{"formula": "reaction Ti(N(CH3)2)(NH2)(Cp)* → Ti(NH2)(Cp)* + N(CH3)2* on N/Ti-terminated TiN(100)", "xc": "optB88-vdW//rev-vdW-DF2", "remark": "this method puts whole depositions too far uphill", "reaction energy (each species adsorbed separately) [eV]": 0.99}
{"formula": "gas-phase reaction GaMe2(OAc) → GaMe2 + OAc", "xc": "ωB97M-V//PBE0-D3(BJ)", "remark": "not checked against measurements", "bond dissociation enthalpy at 298 K [kJ/mol]": 493.7, "Gibbs energy of reaction at 298 K and 1 bar [kJ/mol]": 437, "Gibbs energy of reaction at 500 K and 1 bar [kJ/mol]": 398, "Gibbs energy of reaction at 700 K and 1 bar [kJ/mol]": 360}
{"formula": "pristine iridium (111) substrate", "case": "O atom (bonded to 3 Ir of the surface) of reacted O3 (split into O2 (on Ir) and O (on Ir)), adsorbate coverage of 0.98 per nm²", "xc": "RPBE ΔSCF on r2SCAN+rVV10 geometries", "remark": "other products may be lower", "core-level O 1s binding energy (from the Fermi level, calibrated to one measured line) [eV]": 530.29}
{"formula": "Cu", "sg": "Fm-3m", "case": "Zn-N pair (Zn on Cu's site and interstitial N), 108-site supercell, 1.99 Å apart, sharing 4 host neighbours, N beside 5 Cu", "xc": "r²SCAN", "change in the relaxation volume on pairing [Å³]": 0.1, "largest displacement of a host atom [Å]": 0.14, "Bader charge of Zn [e]": 0.46, "shortest Zn-Cu distance [Å]": 2.45, "displacement of Zn off the lattice site [Å]": 0.19, "Bader charge of N [e]": -1.26}
{"formula": "clean GaN(0001)-2×2 with Ga adatoms", "case": "neutral In atom on Ga's site, 1.05 nm² cell", "xc": "r2SCAN+rVV10", "remark": "this method missed its lab check", "segregation energy from the fifth atomic layer to an adatom's place (negative if favourable) [eV]": -1.30, "segregation energy from the fifth atomic layer to the top atomic layer (a site that bears an adatom) (negative if favourable) [eV]": -0.81, "segregation energy from the fifth atomic layer to the top atomic layer (a threefold site) (negative if favourable) [eV]": -0.57, "segregation energy from the fifth atomic layer to the third atomic layer (negative if favourable) [eV]": 0.00}
{"formula": "SiO₂ on (001) silicon (model 2)", "case": "Si atom (bonded to 3 Si at 2.33 to 2.40 Å; 0.0 Å from the defect's centre; 1.1 Å into the Si from the interface) at a Si dangling bond (backed by three Si, a model of the Pb1 centre) (charge 0; spin moment 1 μB; 1.1 Å into the Si from the interface) in a stack", "xc": "HSE06", "remark": "one small model of the interface", "intrinsic-atomic-orbital (IAO) charge of Si (ground state) [e]": -0.10}
{"formula": "elementary step CH₃OH* + * → CH₃* + OH* on tetragonal WSi₂(112) with Si termination", "xc": "harmonic transition-state theory on RPBE//rev-vdW-DF2", "remark": "a structure isn't fully relaxed", "log10 of the forward rate constant in s⁻¹ (200 °C)": 6.4, "log10 of the forward rate constant in s⁻¹ (300 °C)": 7.7, "log10 of the forward rate constant in s⁻¹ (400 °C)": 8.6, "log10 of the backward rate constant in s⁻¹ (300 °C, per site at unit coverages)": -13.9, "log10 of the reaction probability per collision from the gas (300 °C)": -7.2}
{"formula": "gaseous SnMe3(SiCl3)⁺", "case": "doublet, cation of: trimethyl(trichlorosilyl)tin", "xc": "ωB97X-D3(BJ)", "zero-point energy [eV]": 3.130}
{"formula": "beta-Si3N4", "sg": "P63/m", "case": "O on N's site next to P on Si's site, charge +1, spin 1/2, on the N site with 3 Si at a mean 1.73 Å, about Cs symmetry, nucleus: Si with 4 N at 1.70 to 1.78 Å, 2.89 Å from the atom with the most spin, mean of 2 alike", "xc": "PBEsol on HSE06 geometries", "remark": "this charge is never the stable one; the isotropic part lacks core polarization", "isotropic ²⁹Si hyperfine coupling a [MHz]": 2.68, "axial ²⁹Si hyperfine coupling b (A∥ = a + 2b) [MHz]": -0.46}
{"formula": "ZrCp(NMe2)3 adsorbed on bare Mo(110)", "case": "molecularly adsorbed at 0.89 per nm²", "xc": "r2SCAN+rVV10", "deformation energy of the surface [eV]": 0.53, "deformation energy of the adsorbate [eV]": 1.78, "interaction energy of the deformed adsorbate and surface [eV]": -5.87, "nonlocal dispersion term of the adsorption energy [eV]": -1.41}
{"formula": "amorphous SiO₂ (low density)", "case": "one Cl2 molecule, in the ring of 10 Si and 10 O forming one cell's limiting constriction, whose centre lies 2.81 Å from the nearest atom of the undistorted network, shortest contact 2.98 Å for Cl···O", "xc": "PBE0-D3(BJ) on r2SCAN+rVV10 geometries", "remark": "not checked against measurements; the glass is a bond-switching model", "barrier to permeation (highest point of the easiest path through the glass, relative to the free gas) [eV]": -0.19, "barrier to diffusion (highest point of the easiest path through the glass, relative to the lowest site) [eV]": 0.36}
{"formula": "gas-phase reaction Ru(C2H4)(CO)4 → Ru(CO)4 + C2H4", "xc": "r2SCAN-D4//PBE0-D3(BJ)", "remark": "this method missed its lab check", "bond dissociation enthalpy at 298 K [kJ/mol]": 129.6}
{"formula": "an O vacancy holding one H in amorphous Ga-Zn oxide (Ga:Zn = 1:2)", "case": "mean over sites", "xc": "HISS", "remark": "a learned potential made the glass; not checked against measurements; leaves out levels buried in the valence band, so may be too shallow; some of its traps are shallow in r2SCAN, and may ionise in a larger cell", "filled Kohn-Sham defect level relative to the conduction band minimum (charge -1) [eV]": -1.78}
{"formula": "gaseous BO2", "case": "name: boron dioxide", "xc": "CCSD(T)//ωB97X-D3(BJ)", "adiabatic electron affinity [eV]": 4.44}
{"formula": "GaN", "case": "B substitutional on Ga adjacent to a F substitutional on N, charge +2, Cs symmetry, local vibrational mode: the 7th highest of 9, in a phonon gap", "xc": "r²SCAN", "share of the mode's kinetic energy (on the defect's B)": 0.25, "share of the mode's kinetic energy (on an N 1.53 Å from the defect's B, the higher in share of 2 such)": 0.20, "share of the mode's kinetic energy (on an N 1.52 Å from the defect's B)": 0.18, "share of the mode's kinetic energy (on an N 1.53 Å from the defect's B, the lower in share of 2 such)": 0.17, "angle of the motion from the c axis (for the defect's B) [degrees]": 51}
{"formula": "aqueous cleavage of the In-N bond of [In(OH)3-NH2]⁻ (a cluster model of InN in an alkali) by F⁻", "case": "1 M etchant, 3 more waters treated explicitly, bond from the metal to the incoming group forms first", "xc": "ωB97M-V/SMD//B3LYP-D4", "remark": "this method missed its lab check; continuum solvation is poor at so high a charge; includes the metal's uptake of water; the metal may hold too few waters", "electronic energy of the reactant complex relative to the separated reactants [kJ/mol]": -101.2, "electronic energy of the first transition state relative to the separated reactants (In-F forms) [kJ/mol]": -89.1, "electronic energy of the intermediate relative to the separated reactants (with the bond whole and a new group other than water on the metal) [kJ/mol]": -105.3, "electronic energy of the second transition state relative to the separated reactants (In-N breaks) [kJ/mol]": -77.7, "electronic energy of the product complex relative to the separated reactants [kJ/mol]": -90.1}